Computed values

crystal  symmetry  case  method  remark  result
Hf4InN  P2/m  -  PET-OMat-S (machine-learned potential)  -  bulk modulus 124 GPa
Au6AgIn2  P42/mnm  (100) surface, 4.4 Å film  PBEsol  -  mean distance to the nearest neighbour 2.809 Å; distance between the film's outermost nuclei 3.103 Å; shortest distance between two atoms 2.795 Å
gallium sesquitelluride  Cc  -  PET-OMat-S+D3(BJ) (machine-learned potential)  -  volume 31 Å³/atom
B27 titanium monosilicide (110) surface  -  7.9 Å film  PBEsol  -  work function 4.1 eV
HfBiCuS₄  Imma  neutral interstitial sulfur (Sᵢ), 28-atom cell, from the pure elements  r²SCAN-L  doubtful: it includes the strain energy of another functional's geometry  formation energy 1.3 eV
AgHfSc (110) surface  Pnma  8.5 Å film  HSE06  -  work function 3.4 eV
Na3Ca2TaO6  Fddd  (001) surface, 14.6 Å film  PET-MAD-S 1.6 (machine-learned potential)  -  surface energy 1.1 J/m2
YCaS₂  P6₃/mmc  -  SevenNet-0 (machine-learned potential)  -  lowest optical phonon at the zone centre (negative if imaginary) 58.60 cm⁻¹
Mo₅W₂ (101) surface  I4/mmm  9.3 Å film  vdW-DF3-opt1  -  work function 4.2 eV
barium platinate  P6₃mc  -  TPSS  doubtful  hole mass (harmonic mean over directions) 2.588 m_e
gallium(I) chloride  C2/m  neutral interstitial gallium (Gaᵢ), 32-atom cell  HSE06+D3(BJ)  -  calculated widest gap near the Fermi level 0.445 eV; calculated gap between filled and empty levels 0.000 eV
LaPdTl  P31m  neutral N interstitial, 27-atom cell  rev-vdW-DF2  -  density of states within about 0.4 eV of the Fermi level 0.634 states/eV per atom